We ran Boltzmann equation in PET-MAD, on a structure that the potential relaxed and DFT didn't on orthorhombic Zn2NI in Pna2_1, no. 33 (temperature: 300) and found that its share of the lattice thermal conductivity that is tunnelling between modes at 300 K by the Boltzmann equation in a learned potential is 20.85 %, its share of the heat-carrying phonons' scattering that is by four-phonon collisions at 300 K by the Boltzmann equation in a learned potential is 19.5 %, its free path beyond which half of the heat is carried at 300 K by the Boltzmann equation in a learned potential is 6.2 nm, its lattice thermal conductivity along a at 300 K by the Boltzmann equation in a learned potential is 1.44 W/(m K), its lattice thermal conductivity along b at 300 K by the Boltzmann equation in a learned potential is 1.25 W/(m K) and its lattice thermal conductivity along c at 300 K by the Boltzmann equation in a learned potential is 1.62 W/(m K). When cubic LiFe2Rh3O8 in P4_332, no. 212 (temperature: 300, grain: 50) is calculated with Boltzmann equation in PET-OMat, on a structure that the potential relaxed and DFT didn't, the share of the lattice thermal conductivity that is tunnelling between modes at 300 K by the Boltzmann equation in a learned potential is 3.15 %, the share of the heat-carrying phonons' scattering that is by four-phonon collisions at 300 K by the Boltzmann equation in a learned potential is 3.0 %, the free path beyond which half of the heat is carried at 300 K by the Boltzmann equation in a learned potential is 144.4 nm, the lattice thermal conductivity along a at 300 K by the Boltzmann equation in a learned potential is 13.58 W/(m K), the lattice thermal conductivity along b at 300 K by the Boltzmann equation in a learned potential is 13.58 W/(m K) and the lattice thermal conductivity along c at 300 K by the Boltzmann equation in a learned potential is 13.58 W/(m K). We ran Boltzmann equation in PET-MAD, on a structure that the potential relaxed and DFT didn't on Sn3As4 in P-43m (temperature: 300) and found that its share of the lattice thermal conductivity that is tunnelling between modes at 300 K by the Boltzmann equation in a learned potential is 1.00 %, its share of the heat-carrying phonons' scattering that is by four-phonon collisions at 300 K by the Boltzmann equation in a learned potential is 10.0 %, its free path beyond which half of the heat is carried at 300 K by the Boltzmann equation in a learned potential is 106.5 nm, its lattice thermal conductivity along a at 300 K by the Boltzmann equation in a learned potential is 11.10 W/(m K), its lattice thermal conductivity along b at 300 K by the Boltzmann equation in a learned potential is 11.10 W/(m K) and its lattice thermal conductivity along c at 300 K by the Boltzmann equation in a learned potential is 11.10 W/(m K). When BaSrTe2 in P4/mmm (temperature: 300) is calculated with Boltzmann equation in PET-MAD, on a structure that the potential relaxed and DFT didn't, the share of the lattice thermal conductivity that is tunnelling between modes at 300 K by the Boltzmann equation in a learned potential is 5.19 %, the share of the heat-carrying phonons' scattering that is by four-phonon collisions at 300 K by the Boltzmann equation in a learned potential is 15.2 %, the free path beyond which half of the heat is carried at 300 K by the Boltzmann equation in a learned potential is 27.7 nm, the lattice thermal conductivity along a at 300 K by the Boltzmann equation in a learned potential is 6.17 W/(m K), the lattice thermal conductivity along b at 300 K by the Boltzmann equation in a learned potential is 6.17 W/(m K) and the lattice thermal conductivity along c at 300 K by the Boltzmann equation in a learned potential is 3.96 W/(m K). When tetragonal BeAlBS4 in I-4, no. 82 (temperature: 300, grain: 20) is calculated with Boltzmann equation in PET-MAD, on a structure that the potential relaxed and DFT didn't, the share of the lattice thermal conductivity that is tunnelling between modes at 300 K by the Boltzmann equation in a learned potential is 0.24 %, the share of the heat-carrying phonons' scattering that is by four-phonon collisions at 300 K by the Boltzmann equation in a learned potential is 3.0 %, the free path beyond which half of the heat is carried at 300 K by the Boltzmann equation in a learned potential is 125.4 nm, the lattice thermal conductivity along a at 300 K by the Boltzmann equation in a learned potential is 37.37 W/(m K), the lattice thermal conductivity along b at 300 K by the Boltzmann equation in a learned potential is 37.37 W/(m K) and the lattice thermal conductivity along c at 300 K by the Boltzmann equation in a learned potential is 30.56 W/(m K). We ran Boltzmann equation in PET-MAD, on a structure that the potential relaxed and DFT didn't on Be3N2 in Ia-3 (temperature: 300) and found that its share of the lattice thermal conductivity that is tunnelling between modes at 300 K by the Boltzmann equation in a learned potential is 10.45 %, its share of the heat-carrying phonons' scattering that is by four-phonon collisions at 300 K by the Boltzmann equation in a learned potential is 2.2 %, its free path beyond which half of the heat is carried at 300 K by the Boltzmann equation in a learned potential is 70.4 nm, its lattice thermal conductivity along a at 300 K by the Boltzmann equation in a learned potential is 43.41 W/(m K), its lattice thermal conductivity along b at 300 K by the Boltzmann equation in a learned potential is 43.41 W/(m K) and its lattice thermal conductivity along c at 300 K by the Boltzmann equation in a learned potential is 43.41 W/(m K). We ran Boltzmann equation in PET-MAD, on a structure that the potential relaxed and DFT didn't on trigonal Zn2GaO2N in P3m1, no. 156 (temperature: 300) and found that its share of the lattice thermal conductivity that is tunnelling between modes at 300 K by the Boltzmann equation in a learned potential is 0.49 %, its share of the heat-carrying phonons' scattering that is by four-phonon collisions at 300 K by the Boltzmann equation in a learned potential is 9.1 %, its free path beyond which half of the heat is carried at 300 K by the Boltzmann equation in a learned potential is 159.6 nm, its lattice thermal conductivity along a at 300 K by the Boltzmann equation in a learned potential is 45.60 W/(m K), its lattice thermal conductivity along b at 300 K by the Boltzmann equation in a learned potential is 45.60 W/(m K) and its lattice thermal conductivity along c at 300 K by the Boltzmann equation in a learned potential is 31.12 W/(m K). We ran Boltzmann equation in PET-OMat, on a structure that the potential relaxed and DFT didn't on monoclinic HoIr3O6 in C2/m, no. 12 (temperature: 300) and found that its share of the lattice thermal conductivity that is tunnelling between modes at 300 K by the Boltzmann equation in a learned potential is 1.18 %, its share of the heat-carrying phonons' scattering that is by four-phonon collisions at 300 K by the Boltzmann equation in a learned potential is 6.5 %, its free path beyond which half of the heat is carried at 300 K by the Boltzmann equation in a learned potential is 48.9 nm, its lattice thermal conductivity along a at 300 K by the Boltzmann equation in a learned potential is 38.00 W/(m K), its lattice thermal conductivity along b at 300 K by the Boltzmann equation in a learned potential is 29.26 W/(m K) and its lattice thermal conductivity along c at 300 K by the Boltzmann equation in a learned potential is 10.18 W/(m K). We ran Boltzmann equation in PET-MAD, on a structure that the potential relaxed and DFT didn't on trigonal NaNbVCo2As3 in P3m1, no. 156 (temperature: 300) and found that its share of the lattice thermal conductivity that is tunnelling between modes at 300 K by the Boltzmann equation in a learned potential is 1.85 %, its share of the heat-carrying phonons' scattering that is by four-phonon collisions at 300 K by the Boltzmann equation in a learned potential is 6.0 %, its free path beyond which half of the heat is carried at 300 K by the Boltzmann equation in a learned potential is 22.8 nm, its lattice thermal conductivity along a at 300 K by the Boltzmann equation in a learned potential is 8.68 W/(m K), its lattice thermal conductivity along b at 300 K by the Boltzmann equation in a learned potential is 8.68 W/(m K) and its lattice thermal conductivity along c at 300 K by the Boltzmann equation in a learned potential is 1.15 W/(m K). We ran Boltzmann equation in PET-MAD, on a structure that the potential relaxed and DFT didn't on tetragonal Ag2MgSnTe4 in I-42m, no. 121 (temperature: 300) and found that its share of the lattice thermal conductivity that is tunnelling between modes at 300 K by the Boltzmann equation in a learned potential is 5.07 %, its share of the heat-carrying phonons' scattering that is by four-phonon collisions at 300 K by the Boltzmann equation in a learned potential is 26.2 %, its free path beyond which half of the heat is carried at 300 K by the Boltzmann equation in a learned potential is 54.7 nm, its lattice thermal conductivity along a at 300 K by the Boltzmann equation in a learned potential is 1.59 W/(m K), its lattice thermal conductivity along b at 300 K by the Boltzmann equation in a learned potential is 1.59 W/(m K) and its lattice thermal conductivity along c at 300 K by the Boltzmann equation in a learned potential is 1.38 W/(m K). We ran Boltzmann equation in PET-MAD, on a structure that the potential relaxed and DFT didn't on Sr3Ta2Si2N8 in Pca21 (temperature: 300) and found that its share of the lattice thermal conductivity that is tunnelling between modes at 300 K by the Boltzmann equation in a learned potential is 34.39 %, its share of the heat-carrying phonons' scattering that is by four-phonon collisions at 300 K by the Boltzmann equation in a learned potential is 9.1 %, its free path beyond which half of the heat is carried at 300 K by the Boltzmann equation in a learned potential is 16.0 nm, its lattice thermal conductivity along a at 300 K by the Boltzmann equation in a learned potential is 1.13 W/(m K), its lattice thermal conductivity along b at 300 K by the Boltzmann equation in a learned potential is 1.16 W/(m K) and its lattice thermal conductivity along c at 300 K by the Boltzmann equation in a learned potential is 1.65 W/(m K). We ran Boltzmann equation in PET-MAD, on a structure that the potential relaxed and DFT didn't on cubic RbZnF3 (rubidium zinc fluoride) in Pm-3m, no. 221 (temperature: 300) and found that its share of the lattice thermal conductivity that is tunnelling between modes at 300 K by the Boltzmann equation in a learned potential is 9.00 %, its share of the heat-carrying phonons' scattering that is by four-phonon collisions at 300 K by the Boltzmann equation in a learned potential is 11.0 %, its free path beyond which half of the heat is carried at 300 K by the Boltzmann equation in a learned potential is 5.3 nm, its lattice thermal conductivity along a at 300 K by the Boltzmann equation in a learned potential is 3.68 W/(m K), its lattice thermal conductivity along b at 300 K by the Boltzmann equation in a learned potential is 3.68 W/(m K) and its lattice thermal conductivity along c at 300 K by the Boltzmann equation in a learned potential is 3.68 W/(m K). We ran Boltzmann equation in PET-MAD, on a structure that the potential relaxed and DFT didn't on Pd2PtS3 in P42/mmc (temperature: 300) and found that its share of the lattice thermal conductivity that is tunnelling between modes at 300 K by the Boltzmann equation in a learned potential is 0.51 %, its share of the heat-carrying phonons' scattering that is by four-phonon collisions at 300 K by the Boltzmann equation in a learned potential is 6.3 %, its free path beyond which half of the heat is carried at 300 K by the Boltzmann equation in a learned potential is 134.0 nm, its lattice thermal conductivity along a at 300 K by the Boltzmann equation in a learned potential is 38.64 W/(m K), its lattice thermal conductivity along b at 300 K by the Boltzmann equation in a learned potential is 38.64 W/(m K) and its lattice thermal conductivity along c at 300 K by the Boltzmann equation in a learned potential is 18.06 W/(m K). When rhombohedral LaBe2SbO6 in R-3, no. 148 (temperature: 300, grain: 20) is calculated with Boltzmann equation in PET-MAD, on a structure that the potential relaxed and DFT didn't, the share of the lattice thermal conductivity that is tunnelling between modes at 300 K by the Boltzmann equation in a learned potential is 3.43 %, the share of the heat-carrying phonons' scattering that is by four-phonon collisions at 300 K by the Boltzmann equation in a learned potential is 5.3 %, the free path beyond which half of the heat is carried at 300 K by the Boltzmann equation in a learned potential is 44.6 nm, the lattice thermal conductivity along a at 300 K by the Boltzmann equation in a learned potential is 8.07 W/(m K), the lattice thermal conductivity along b at 300 K by the Boltzmann equation in a learned potential is 8.07 W/(m K) and the lattice thermal conductivity along c at 300 K by the Boltzmann equation in a learned potential is 6.63 W/(m K). We ran Boltzmann equation in PET-MAD, on a structure that the potential relaxed and DFT didn't on Li4ScCl7 in F-43m (temperature: 300) and found that its share of the lattice thermal conductivity that is tunnelling between modes at 300 K by the Boltzmann equation in a learned potential is 14.00 %, its share of the heat-carrying phonons' scattering that is by four-phonon collisions at 300 K by the Boltzmann equation in a learned potential is 27.0 %, its free path beyond which half of the heat is carried at 300 K by the Boltzmann equation in a learned potential is 19.8 nm, its lattice thermal conductivity along a at 300 K by the Boltzmann equation in a learned potential is 1.85 W/(m K), its lattice thermal conductivity along b at 300 K by the Boltzmann equation in a learned potential is 1.85 W/(m K) and its lattice thermal conductivity along c at 300 K by the Boltzmann equation in a learned potential is 1.85 W/(m K). When cubic CaCu3O4 in Pm-3n, no. 223 (temperature: 300) is calculated with Boltzmann equation in PET-MAD, on a structure that the potential relaxed and DFT didn't, the share of the lattice thermal conductivity that is tunnelling between modes at 300 K by the Boltzmann equation in a learned potential is 5.46 %, the share of the heat-carrying phonons' scattering that is by four-phonon collisions at 300 K by the Boltzmann equation in a learned potential is 4.5 %, the free path beyond which half of the heat is carried at 300 K by the Boltzmann equation in a learned potential is 30.6 nm, the lattice thermal conductivity along a at 300 K by the Boltzmann equation in a learned potential is 11.55 W/(m K), the lattice thermal conductivity along b at 300 K by the Boltzmann equation in a learned potential is 11.55 W/(m K) and the lattice thermal conductivity along c at 300 K by the Boltzmann equation in a learned potential is 11.55 W/(m K).